First-principles data

Crystal, Symmetry, Method, Volume per atom [A^3/atom]
ordered MnGa₀.₅Al₀.₅, P4/mmm, DFT (r2SCAN), 14.0